With DFT-HSE06, we obtain for SrZn2InGa in I4mm a density of electronic states g(E) within roughly 0.2 eV on either side of the Fermi level of 0.290 states/eV per atom.
Calculations on a (100)-oriented Zr2RhAu6 surface in C2/m, no. 12 (thickness t = 12.0 Å) with WC yield a density of electronic states g(E) within roughly 0.2 eV on either side of the Fermi level of 0.658 states/eV per atom.
Calculations on the (001) surface of Ca4IrCu in C2/c (10.6 Å film) with optB88-vdW yield a density of electronic states g(E) within roughly 0.2 eV on either side of the Fermi level of 0.655 states/eV per atom.
With HISS, we obtain for a (11-20)-oriented CoNiCu2 surface in P-6m2, no. 187 (thickness t = 6.2 Å) (remark: doubtful: the cells may be in different spin or electronic states, so their differences needn't come from the stated change) a density of electronic states g(E) within roughly 0.2 eV on either side of the Fermi level of 0.273 states/eV per atom, a spin polarization near the Fermi level of -13.16 % and a highest spin magnetic moment among all atomic sites of 2.010 Bohr magnetons.
Calculations on the (11-20) surface of AuCu5Sn6 in R-3 (10.8 Å film) with r²SCAN+D3(BJ)-ATM+SOC yield a density of electronic states g(E) within roughly 0.2 eV on either side of the Fermi level of 0.411 states/eV per atom.
With DFT-HSE06, we obtain for a (110)-oriented Pt4PdZn5 surface in P4/mmm, no. 123 (thickness t = 8.0 Å) (remark: doubtful) a density of electronic states g(E) within roughly 0.2 eV on either side of the Fermi level of 0.290 states/eV per atom.
Calculations on Rh3Pt in I4/mmm, no. 139 with vdW-DF-C09 yield a density of electronic states g(E) within roughly 0.2 eV on either side of the Fermi level of 1.511 states/eV per atom and a mean Fermi velocity ⟨vF⟩ of 4.163 10⁵ m/s.
Calculations on a (110)-oriented Sc2SbTe surface in P4/mmm, no. 123 (thickness t = 5.8 Å) with r²SCAN+SOC yield a density of electronic states g(E) within roughly 0.2 eV on either side of the Fermi level of 0.614 states/eV per atom.
With DFT-r2SCAN, we obtain for a thin (110)-oriented layer of Hf2NbGa (approximately 7 Å thick) a density of electronic states g(E) within roughly 0.2 eV on either side of the Fermi level of 1.000 states/eV per atom.
With DFT-r2SCAN, we obtain for a (010)-oriented PtPd5 surface in C2/m, no. 12 (thickness t = 16.5 Å) a density of electronic states g(E) within roughly 0.2 eV on either side of the Fermi level of 2.092 states/eV per atom.
With DFT-r2SCAN, we obtain for the (010) surface of Fe9Ge in C2/m (7.9 Å film) a density of electronic states g(E) within roughly 0.2 eV on either side of the Fermi level of 0.679 states/eV per atom, a spin polarization near the Fermi level of -45.03 % and a highest spin magnetic moment among all atomic sites of 2.995 Bohr magnetons.
Calculations on Hf2TaS3Se3 in R3, no. 146 with rVV10 yield a density of electronic states g(E) within roughly 0.2 eV on either side of the Fermi level of 0.427 states/eV per atom.
Calculations on a (100) film of La2SnSe5 (about 12 Å thick (on the ordered crystal's own axes), with Te for the outermost Se) with rev-vdW-DF2 yield a density of electronic states g(E) within roughly 0.2 eV on either side of the Fermi level of 0.128 states/eV per atom.
With r²SCAN+SOC, we obtain for a (110)-oriented HfTi2Se surface in Cmcm, no. 63 (thickness t = 9.9 Å) a density of electronic states g(E) within roughly 0.2 eV on either side of the Fermi level of 0.701 states/eV per atom.
With DFT-r2SCAN, we obtain for a (11-20)-oriented CoNi2Cu surface in R-3m, no. 166 (thickness t = 4.9 Å) a density of electronic states g(E) within roughly 0.2 eV on either side of the Fermi level of 0.798 states/eV per atom, a spin polarization near the Fermi level of -62.24 % and a highest spin magnetic moment among all atomic sites of 2.112 Bohr magnetons.
With DFT-HSE06, we obtain for a (110)-oriented CsCl-type LaTl surface in Pm-3m, no. 221 (thickness t = 13.9 Å) a density of electronic states g(E) within roughly 0.2 eV on either side of the Fermi level of 0.609 states/eV per atom.